First-principles data

The band of the O-H stretch of hydrogen-bonded OH bonded to Hf (one mode per cell) at the reacting site before the step O-Hf(C5H5)(NMe2)(OH)* + H2O → O-Hf(C5H5)(OH)2* + HNMe2 (earlier: HfCp(NMe2)3 binds at O-H and loses NMe2 as HNMe2, then H2O replaces the grafted group's NMe2 with OH, releasing HNMe2) on α-cristobalite SiO2(101) slab bearing 4.9 single silanols (≡Si-OH) per square nanometer of surface (supercell cross-section 1.6 nm²) was studied in DFT-PBEsol (remark: not checked against measurements; rough, from few k-points), where its infrared intensity (per cell, summed over both in-plane directions) equals 1200 km/mol.

The band of the C-C stretch of CH bonded to two C, Mo and Pt (mixed with the bend of CH bonded to two C and three Mo; skeletal bend at CH bonded to two C and three Mo; the lower in wavenumber of 2 such; one mode per cell) at the reacting site after the step Pt(MeCp)Me3 → Pt(MeCp)Me2* + Me* on pristine Mo(110) slab (supercell cross-section 1.1 nm²) was studied in DFT-PBEsol (remark: not checked against measurements; other bonds also changed, which the equation doesn't show; the product may have lower forms), where its infrared intensity (per cell, field normal to the surface) equals 0.3 km/mol.